Calculated properties

| formula | space group | theory | volumetric mass density [g/cm³] | average nearest-neighbor distance [Å] | unit cell dimension a [Å] | lattice parameter b [Å] | cell parameter along the c axis [Å] | mean Ag-site bond distance (CN = 8) [Å] |
|---|---|---|---|---|---|---|---|---|
| AgCo5Al6 | Cmmm | DFT-PBEsol | 6.490 | 2.443 | 4.060 | 12.20 | 5.833 | 2.583 |